First-principles data

Within HISS, a dangling bond of As3≡Ga• type near the In0.5Ga0.5As(110)/Al2O3 interface (1.2 Å into the In0.5Ga0.5As from interface 1, the upper (110) face of In0.5Ga0.5As against Al2O3, total charge -1, reaction: Ga-H + H in a bond of the channel → bare Ga + H2) (remark: one path at one site in one model; the bonds that change differ from those named; not checked against measurements) is found to have an energy of the initial state relative to the neutral dangling bond alone, H2 in the gas and an electron at the conduction edge of In0.5Ga0.5As of 0.44 eV and an energy of the transition state relative to the neutral dangling bond alone, H2 in the gas and an electron at the conduction edge of In0.5Ga0.5As of 1.49 eV.